First-principles data

Formula; Case; Method; Remark; Result
low-density a-InGaZnO4 (ρ = 5.24 g/cm³); "O atom (neighbours Ga at 1.84 Å (which has 4 O), Ga at 1.97 Å (5 O), Zn at 2.03 Å (5 O), In at 2.64 Å (5 O); 2.25 Å from the defect) at an O vacancy (charge +2; the missing O was bonded to 1 In and 2 Ga; nearest metals Ga at 2.0 Å, In at 2.6 Å, Zn at 2.8 Å, Ga at 2.8 Å and Ga at 3.2 Å), 1 eV broadening, energy scale calibrated to ZnO's measured peak"; r2SCAN with half a core hole; "not checked against measurements; a learned potential made the glass; includes a lasting rearrangement of the glass"; "cross section at the 1st of 3 maxima in the O K-edge NEXAFS spectrum 1.06 Mb; maximum cross-section σ_max of O K-edge absorption peak 2 of 3 0.80 Mb; O K-edge XANES peak cross-section (peak 3 of 3) 1.07 Mb"
amorphous Ga-Zn oxide (Ga:Zn = 1:1); O atom (neighbours Ga at 1.85 Å (which has 4 O), Zn at 1.95 Å (4 O), Zn at 1.98 Å (4 O)), defect-free, quenched sample 2, rearranged to a lower form, 1 eV broadening, energy scale calibrated to ZnO's measured peak; r2SCAN with a full core hole; "not checked against measurements; a learned potential made the glass"; "cross section at the 1st of 3 maxima in the O K-edge NEXAFS spectrum 0.99 Mb; maximum cross-section σ_max of O K-edge absorption peak 2 of 3 0.85 Mb; O K-edge XANES peak cross-section (peak 3 of 3) 0.51 Mb"
a-InGaZnO (In:Ga:Zn = 10:1:1); O atom (neighbours In at 2.07 Å (which has 5 O), In at 2.19 Å (5 O), In at 2.19 Å (6 O)), defect-free, quenched sample 5, 1 eV broadening, energy scale calibrated to ZnO's measured peak; LAK with a full core hole on r2SCAN geometries; "not checked against measurements; a learned potential made the glass"; "cross section at the 1st of 4 maxima in the O K-edge NEXAFS spectrum 1.10 Mb; maximum cross-section σ_max of O K-edge absorption peak 2 of 4 0.59 Mb; O K-edge XANES peak cross-section (peak 3 of 4) 0.78 Mb; σ_peak (O K-edge, peak 4 of 4) 0.38 Mb"
amorphous indium-zinc oxide (2:1 In:Zn); "O atom (neighbours In at 2.09 Å (which has 5 O), In at 2.15 Å (6 O), In at 2.18 Å (5 O), In at 2.31 Å (6 O); 2.48 Å from the defect) at an O vacancy (charge +2; the missing O was bonded to 4 In; nearest metals In at 2.1 Å, In at 2.3 Å, In at 2.5 Å, In at 2.6 Å and In at 3.3 Å), 1 eV broadening, energy scale calibrated to ZnO's measured peak"; r2SCAN with half a core hole; "not checked against measurements; a learned potential made the glass"; "cross section at the 1st of 3 maxima in the O K-edge NEXAFS spectrum 1.00 Mb; maximum cross-section σ_max of O K-edge absorption peak 2 of 3 0.73 Mb; O K-edge XANES peak cross-section (peak 3 of 3) 1.02 Mb"
amorphous indium-gallium oxide (2:1 In:Ga); O atom (neighbours Ga at 1.82 Å (which has 5 O), Ga at 1.91 Å (6 O), In at 2.15 Å (6 O)), defect-free, quenched sample 3, 1 eV broadening, energy scale calibrated to ZnO's measured peak; r2SCAN with half a core hole; "not checked against measurements; a learned potential made the glass"; "cross section at the 1st of 2 maxima in the O K-edge NEXAFS spectrum 0.95 Mb; maximum cross-section σ_max of O K-edge absorption peak 2 of 2 1.11 Mb"
a-InGaZnO (In:Ga:Zn = 1:4:1); "O atom (of a hydroxyl; neighbours Zn at 2.01 Å (which has 4 O), Ga at 2.01 Å (5 O); H at 0.966 Å; 0.97 Å from the defect) at interstitial H (charge +1; as a hydroxyl; nearest metals Ga at 2.4 Å, Ga at 2.4 Å, Zn at 2.4 Å, Ga at 2.8 Å and Zn at 3.1 Å), 1 eV broadening, energy scale calibrated to ZnO's measured peak"; LAK with a full core hole on r2SCAN geometries; "not checked against measurements; a learned potential made the glass"; "cross section at the 1st of 3 maxima in the O K-edge NEXAFS spectrum 1.72 Mb; maximum cross-section σ_max of O K-edge absorption peak 2 of 3 0.59 Mb; O K-edge XANES peak cross-section (peak 3 of 3) 0.68 Mb"
amorphous indium-gallium oxide (1:1 In:Ga); "O atom (neighbours Ga at 1.84 Å (which has 4 O), Ga at 1.88 Å (3 O), In at 2.17 Å (6 O); 2.49 Å from the defect) at an O vacancy (charge 0; the missing O was bonded to 1 In and 2 Ga; nearest metals Ga at 1.5 Å, In at 1.6 Å, Ga at 2.6 Å, Ga at 3.3 Å and In at 3.4 Å), 1 eV broadening, energy scale calibrated to ZnO's measured peak"; r2SCAN with a full core hole; "not checked against measurements; a learned potential made the glass"; "cross section at the 1st of 2 maxima in the O K-edge NEXAFS spectrum 0.88 Mb; maximum cross-section σ_max of O K-edge absorption peak 2 of 2 0.90 Mb"
amorphous gallium-zinc oxide (2:1 Ga:Zn); O atom (neighbours Ga at 1.85 Å (which has 4 O), Ga at 1.87 Å (4 O), Ga at 1.97 Å (5 O)) (the lower in binding energy of 2 such), defect-free, quenched sample 3, 1 eV broadening, energy scale calibrated to ZnO's measured peak; r2SCAN with half a core hole; "not checked against measurements; a learned potential made the glass"; "cross section at the 1st of 2 maxima in the O K-edge NEXAFS spectrum 1.32 Mb; maximum cross-section σ_max of O K-edge absorption peak 2 of 2 1.07 Mb"
a-InGaZnO (In:Ga:Zn = 2:3:1); mean spectrum of 8 random O atoms, defect-free, quenched sample 4, 1 eV broadening, energy scale calibrated to ZnO's measured peak; LAK with a full core hole on r2SCAN geometries; "not checked against measurements; a learned potential made the glass"; "cross section at the 1st of 2 maxima in the O K-edge NEXAFS spectrum 0.80 Mb; maximum cross-section σ_max of O K-edge absorption peak 2 of 2 0.86 Mb"
amorphous Ga-Zn oxide (Ga:Zn = 1:2); O atom (neighbours Ga at 1.92 Å (which has 5 O), Zn at 1.93 Å (4 O), Zn at 1.94 Å (4 O)), defect-free, quenched sample 2, 1 eV broadening, energy scale calibrated to ZnO's measured peak; LAK with a full core hole on r2SCAN geometries; "not checked against measurements; a learned potential made the glass"; "cross section at the 1st of 3 maxima in the O K-edge NEXAFS spectrum 1.00 Mb; maximum cross-section σ_max of O K-edge absorption peak 2 of 3 0.65 Mb; O K-edge XANES peak cross-section (peak 3 of 3) 0.51 Mb"
a-InGaZnO (In:Ga:Zn = 3:1:1); O atom (neighbours Ga at 1.82 Å (which has 4 O), In at 2.08 Å (6 O), In at 2.13 Å (5 O)), defect-free, quenched sample 6, 1 eV broadening, energy scale calibrated to ZnO's measured peak; r2SCAN with half a core hole; "not checked against measurements; a learned potential made the glass"; "cross section at the 1st of 4 maxima in the O K-edge NEXAFS spectrum 1.03 Mb; maximum cross-section σ_max of O K-edge absorption peak 2 of 4 0.89 Mb; O K-edge XANES peak cross-section (peak 3 of 4) 0.92 Mb; σ_peak (O K-edge, peak 4 of 4) 0.77 Mb"
amorphous In-Ga-Zn oxide (In:Ga:Zn = 5:1:3); O atom (neighbours Ga at 1.82 Å (which has 4 O), In at 2.07 Å (5 O), In at 2.19 Å (6 O)), defect-free, quenched sample 5, 1 eV broadening, energy scale calibrated to ZnO's measured peak; LAK with a full core hole on r2SCAN geometries; "not checked against measurements; a learned potential made the glass"; "cross section at the 1st of 4 maxima in the O K-edge NEXAFS spectrum 0.88 Mb; maximum cross-section σ_max of O K-edge absorption peak 2 of 4 0.85 Mb; O K-edge XANES peak cross-section (peak 3 of 4) 0.53 Mb; σ_peak (O K-edge, peak 4 of 4) 0.47 Mb"
amorphous indium-gallium oxide (1:5 In:Ga); O atom (neighbours Ga at 1.86 Å (which has 4 O), Ga at 1.88 Å (5 O), Ga at 2.20 Å (5 O)), defect-free, quenched sample 8, 1 eV broadening, energy scale calibrated to ZnO's measured peak; r2SCAN with a full core hole; "not checked against measurements; a learned potential made the glass"; "cross section at the 1st of 3 maxima in the O K-edge NEXAFS spectrum 1.44 Mb; maximum cross-section σ_max of O K-edge absorption peak 2 of 3 0.74 Mb; O K-edge XANES peak cross-section (peak 3 of 3) 0.49 Mb"
a-InGaZnO (In:Ga:Zn = 2:1:3); O atom (neighbours Ga at 1.88 Å (which has 5 O), In at 2.19 Å (6 O), In at 2.22 Å (6 O), In at 2.29 Å (6 O)), defect-free, quenched sample 5, 1 eV broadening, energy scale calibrated to ZnO's measured peak; r2SCAN with half a core hole; "not checked against measurements; a learned potential made the glass"; "cross section at the 1st of 3 maxima in the O K-edge NEXAFS spectrum 1.08 Mb; maximum cross-section σ_max of O K-edge absorption peak 2 of 3 0.68 Mb; O K-edge XANES peak cross-section (peak 3 of 3) 1.10 Mb"
a-InGaZnO (In:Ga:Zn = 4:2:3); "O atom (neighbours In at 2.08 Å (which has 5 O), Zn at 2.17 Å (4 O), In at 2.17 Å (5 O), In at 2.23 Å (6 O); 2.51 Å from the defect) at an O vacancy (charge 0; the missing O was bonded to 1 In, 1 Ga and 2 Zn; nearest metals Ga at 1.5 Å, Zn at 1.7 Å, Zn at 2.1 Å, In at 2.4 Å and Zn at 3.4 Å), 1 eV broadening, energy scale calibrated to ZnO's measured peak"; r2SCAN with a full core hole; "not checked against measurements; a learned potential made the glass"; "cross section at the 1st of 4 maxima in the O K-edge NEXAFS spectrum 1.18 Mb; maximum cross-section σ_max of O K-edge absorption peak 2 of 4 0.56 Mb; O K-edge XANES peak cross-section (peak 3 of 4) 0.61 Mb; σ_peak (O K-edge, peak 4 of 4) 0.61 Mb"
amorphous indium-zinc oxide (1:5 In:Zn); "O atom (neighbours Zn at 1.96 Å (which has 4 O), Zn at 1.97 Å (4 O), Zn at 2.08 Å (4 O), Zn at 2.18 Å (3 O); 2.72 Å from the defect) at an O vacancy (charge 0; the missing O was bonded to 4 Zn; nearest metals Zn at 1.4 Å, Zn at 1.7 Å, Zn at 2.1 Å, Zn at 2.5 Å and Zn at 3.6 Å), 1 eV broadening, energy scale calibrated to ZnO's measured peak"; r2SCAN with half a core hole; "not checked against measurements; a learned potential made the glass"; "cross section at the 1st of 2 maxima in the O K-edge NEXAFS spectrum 1.32 Mb; maximum cross-section σ_max of O K-edge absorption peak 2 of 2 0.62 Mb"
a-InGaZnO (In:Ga:Zn = 5:1:6); O atom (neighbours Ga at 1.85 Å (which has 4 O), Zn at 1.94 Å (4 O), In at 2.14 Å (6 O)), defect-free, quenched sample 7, 1 eV broadening, energy scale calibrated to ZnO's measured peak; LAK with a full core hole on r2SCAN geometries; "not checked against measurements; a learned potential made the glass"; "cross section at the 1st of 2 maxima in the O K-edge NEXAFS spectrum 1.08 Mb; maximum cross-section σ_max of O K-edge absorption peak 2 of 2 0.89 Mb"
amorphous Ga-Zn oxide (Ga:Zn = 1:5); "O atom (neighbours Zn at 1.89 Å (which has 4 O), Ga at 1.90 Å (5 O), Zn at 1.94 Å (4 O); 3.5 Å from the defect) at an O vacancy (charge 0; the missing O was bonded to 1 Ga and 3 Zn; nearest metals Zn at 1.6 Å, Ga at 1.6 Å, Zn at 2.4 Å, Zn at 2.4 Å and Ga at 3.2 Å), 1 eV broadening, energy scale calibrated to ZnO's measured peak"; LAK with a full core hole on r2SCAN geometries; "not checked against measurements; a learned potential made the glass"; "cross section at the 1st of 4 maxima in the O K-edge NEXAFS spectrum 0.86 Mb; maximum cross-section σ_max of O K-edge absorption peak 2 of 4 0.80 Mb; O K-edge XANES peak cross-section (peak 3 of 4) 0.45 Mb; σ_peak (O K-edge, peak 4 of 4) 0.42 Mb"
amorphous Ga-Zn oxide (Ga:Zn = 5:1); "O atom (of a hydroxyl; neighbours Ga at 1.88 Å (which has 4 O), Ga at 1.91 Å (5 O); H at 0.997 Å; 1.0 Å from the defect) at interstitial H (charge +1; as a hydroxyl; nearest metals Ga at 2.5 Å, Ga at 2.6 Å, Ga at 2.6 Å, Ga at 2.7 Å and Ga at 3.3 Å), 1 eV broadening, energy scale calibrated to ZnO's measured peak"; r2SCAN with half a core hole; "not checked against measurements; a learned potential made the glass; includes a lasting rearrangement of the glass"; "cross section at the 1st of 3 maxima in the O K-edge NEXAFS spectrum 0.73 Mb; maximum cross-section σ_max of O K-edge absorption peak 2 of 3 0.88 Mb; O K-edge XANES peak cross-section (peak 3 of 3) 1.25 Mb"
a-InGaZnO (In:Ga:Zn = 2:1:1); O atom (neighbours Ga at 1.82 Å (which has 4 O), In at 2.07 Å (5 O), In at 2.17 Å (5 O)), defect-free, quenched sample 5, 1 eV broadening, energy scale calibrated to ZnO's measured peak; LAK with a full core hole on r2SCAN geometries; "not checked against measurements; a learned potential made the glass"; "cross section at the 1st of 2 maxima in the O K-edge NEXAFS spectrum 1.12 Mb; maximum cross-section σ_max of O K-edge absorption peak 2 of 2 0.41 Mb"
amorphous In-Ga oxide (In:Ga = 1:2); "O atom (of a hydroxyl; neighbours Ga at 1.86 Å (which has 4 O), Ga at 1.88 Å (5 O); H at 0.994 Å; 0.99 Å from the defect) at interstitial H (charge +1; as a hydroxyl; nearest metals Ga at 2.5 Å, Ga at 2.6 Å, Ga at 2.8 Å, Ga at 2.9 Å and In at 3.1 Å), 1 eV broadening, energy scale calibrated to ZnO's measured peak"; r2SCAN with a full core hole; "not checked against measurements; a learned potential made the glass; includes a lasting rearrangement of the glass"; "cross section at the 1st of 3 maxima in the O K-edge NEXAFS spectrum 1.06 Mb; maximum cross-section σ_max of O K-edge absorption peak 2 of 3 1.20 Mb; O K-edge XANES peak cross-section (peak 3 of 3) 0.78 Mb"
amorphous indium-zinc oxide (1:2 In:Zn); "O atom (neighbours Zn at 1.96 Å (which has 4 O), Zn at 2.09 Å (4 O), Zn at 2.10 Å (4 O), In at 2.21 Å (5 O); 3.03 Å from the defect) at an O vacancy (charge +2; the missing O was bonded to 4 Zn; nearest metals Zn at 2.0 Å, Zn at 2.4 Å, Zn at 2.8 Å, Zn at 2.8 Å and Zn at 3.1 Å), 1 eV broadening, energy scale calibrated to ZnO's measured peak"; r2SCAN with a full core hole; "not checked against measurements; a learned potential made the glass; includes a lasting rearrangement of the glass"; "cross section at the 1st of 4 maxima in the O K-edge NEXAFS spectrum 1.10 Mb; maximum cross-section σ_max of O K-edge absorption peak 2 of 4 0.78 Mb; O K-edge XANES peak cross-section (peak 3 of 4) 0.43 Mb; σ_peak (O K-edge, peak 4 of 4) 0.43 Mb"
amorphous In-Ga-Zn oxide (In:Ga:Zn = 1:3:6); O atom (neighbours Ga at 1.89 Å (which has 4 O), Zn at 1.93 Å (4 O), In at 2.07 Å (6 O)), defect-free, quenched sample 5, 1 eV broadening, energy scale calibrated to ZnO's measured peak; r2SCAN with half a core hole; "not checked against measurements; a learned potential made the glass"; "cross section at the 1st of 3 maxima in the O K-edge NEXAFS spectrum 1.11 Mb; maximum cross-section σ_max of O K-edge absorption peak 2 of 3 0.90 Mb; O K-edge XANES peak cross-section (peak 3 of 3) 0.72 Mb"
a-InGaZnO (In:Ga:Zn = 1:1:2); "O atom (neighbours Zn at 1.87 Å (which has 3 O), Zn at 1.96 Å (4 O), Zn at 1.97 Å (5 O), In at 2.26 Å (5 O); 2.96 Å from the defect) at an O vacancy (charge +2; the missing O was bonded to 1 Ga and 2 Zn; nearest metals Zn at 2.4 Å, Zn at 2.5 Å, Ga at 3.0 Å, Zn at 3.1 Å and Ga at 3.3 Å), 1 eV broadening, energy scale calibrated to ZnO's measured peak"; r2SCAN with a full core hole; "not checked against measurements; a learned potential made the glass"; "cross section at the 1st of 3 maxima in the O K-edge NEXAFS spectrum 0.97 Mb; maximum cross-section σ_max of O K-edge absorption peak 2 of 3 0.51 Mb; O K-edge XANES peak cross-section (peak 3 of 3) 0.58 Mb"